At the r²SCAN level, CuZrO3 in Pc shows an E_form of -2.52 eV/atom. According to G₀W₀@HSE06, Zr3Mo4Se14 (zirconium molybdenum selenide) in No. 149 (start: HSE06) has a smallest direct quasiparticle gap from G0W0 on top of HSE06 of 0.98 eV and a G0W0 offset of the lowest direct gap above the band gap (HSE06 starting point) of 0.16 eV.